DFT results

TiO₂ (α-PbO₂ prototype, 8 f.u.) with 1 In-for-Ti and 1 Sb-for-Ti substitutions, lowest arrangement found, stress-free, space group C2 by r2SCAN+rVV10 (remark: not checked against measurements; the α-PbO2-type cell's phonons weren't tested) => shortest lattice constant 4.602 Å, middle lattice constant 4.962 Å, longest lattice constant 5.572 Å, volume per formula unit 31.80 Å³, largest displacement from an ideal site 0.22 Å
α-PbO₂ phase of TiO₂ with 1 Bi substituting for Ti and 1 F for O per 8-formula-unit cell, lowest arrangement found, stress-free, space group P1 by r2SCAN+rVV10 (remark: not checked against measurements; the α-PbO2-type cell is partly reconstructed; the α-PbO2-type cell's phonons weren't tested) => shortest lattice constant 4.679 Å, middle lattice constant 4.992 Å, longest lattice constant 5.595 Å, volume per formula unit 32.66 Å³, largest displacement from an ideal site 0.49 Å
4H hexagonal BiScO3, stress-free, space group P31c by r2SCAN+rVV10 (remark: not checked against measurements; the 4H hexagonal cell's phonons weren't tested) => shortest lattice constant 5.735 Å, middle lattice constant 5.735 Å, longest lattice constant 10.173 Å, volume per formula unit 72.44 Å³, largest displacement from an ideal site 1.40 Å
α-PbO₂ phase of TiO₂ with 2 Ga substituting for Ti and 2 Cl for O per 8-formula-unit cell, lowest arrangement found, stress-free, space group P1 by r2SCAN+rVV10 (remark: not checked against measurements; the α-PbO2-type cell is partly reconstructed; the α-PbO2-type cell's phonons weren't tested) => shortest lattice constant 4.796 Å, middle lattice constant 4.996 Å, longest lattice constant 5.742 Å, volume per formula unit 34.14 Å³, largest displacement from an ideal site 1.20 Å
α-PbO2-type TiO2 with 2 Sn for Ti in 8 formula units, one quasi-random cell, stress-free, space group Pc by r2SCAN+rVV10 (remark: not checked against measurements; the α-PbO2-type cell's phonons weren't tested) => shortest lattice constant 4.594 Å, middle lattice constant 4.958 Å, longest lattice constant 5.582 Å, volume per formula unit 31.78 Å³, largest displacement from an ideal site 0.11 Å
B-doped brookite TiO₂ (2 B on Ti sites and 1 oxygen vacancy per 8 f.u.), lowest arrangement found, stress-free, space group P1 by r2SCAN+rVV10 (remark: not checked against measurements; the brookite cell is partly reconstructed; the brookite cell's phonons weren't tested) => shortest lattice constant 5.177 Å, middle lattice constant 5.193 Å, longest lattice constant 9.403 Å, volume per formula unit 30.85 Å³, largest displacement from an ideal site 1.46 Å
α-PbO2-type TiO2 with 1 Ge for Ti in 16 formula units, stress-free, space group C2 by r2SCAN+rVV10 (remark: not checked against measurements; the α-PbO2-type cell's phonons weren't tested) => shortest lattice constant 4.524 Å, middle lattice constant 4.878 Å, longest lattice constant 5.483 Å, volume per formula unit 30.25 Å³, largest displacement from an ideal site 0.07 Å
16-formula-unit anatase TiO₂ cell containing 1 Ca_Ti and 2 F_O, lowest arrangement found, stress-free, space group P-4m2 by r2SCAN+rVV10 (remark: not checked against measurements) => shortest lattice constant 3.781 Å, middle lattice constant 3.781 Å, longest lattice constant 9.867 Å, volume per formula unit 35.27 Å³, largest displacement from an ideal site 0.67 Å
anatase TiO2 with 2 Al for Ti and 2 Cl for O in 8 formula units, lowest arrangement found, stress-free, space group P-1 by r2SCAN+rVV10 (remark: not checked against measurements) => shortest lattice constant 3.705 Å, middle lattice constant 3.707 Å, longest lattice constant 11.334 Å, volume per formula unit 38.64 Å³, largest displacement from an ideal site 0.95 Å
8-formula-unit anatase TiO₂ cell containing 1 P_Ti and 1 N_O, lowest arrangement found, stress-free, space group P1 by r2SCAN+rVV10 (remark: not checked against measurements) => shortest lattice constant 3.698 Å, middle lattice constant 3.831 Å, longest lattice constant 9.681 Å, volume per formula unit 34.29 Å³, largest displacement from an ideal site 0.63 Å
8-formula-unit anatase TiO₂ cell containing 1 Er_Ti and 1 F_O, lowest arrangement found, stress-free, space group Cmm2 by r2SCAN+rVV10 (remark: not checked against measurements) => shortest lattice constant 3.777 Å, middle lattice constant 3.824 Å, longest lattice constant 9.966 Å, volume per formula unit 35.98 Å³, largest displacement from an ideal site 0.63 Å
ilmenite-type RbTaO3, stress-free, space group R-3 by r2SCAN+rVV10 (remark: not checked against measurements; the ilmenite-type cell's phonons weren't tested) => shortest lattice constant 5.468 Å, middle lattice constant 5.468 Å, longest lattice constant 18.629 Å, volume per formula unit 80.40 Å³, largest displacement from an ideal site 0.37 Å